## zincblende GaAs [F-43m], Sn incorporated on the Ga sublattice adjacent to an As-on-Ga antisite, charge 0, spin 1/2, about Cs symmetry, nucleus: As with 4 Ga at 2.44 to 2.45 Å, 5.57 Å from the atom with the most spin, mean of 2 alike
HSE06 results
⁷⁵As nuclear quadrupole coupling constant: -13.5 MHz
asymmetry parameter η: 0.21
integrated spin magnetization in the atom's Voronoi volume: 0.014 electrons
s-orbital spin population in the atom's PAW sphere: 0.002 electrons
atomic p spin population ρ$_{p}$ (PAW sphere): 0.006 electrons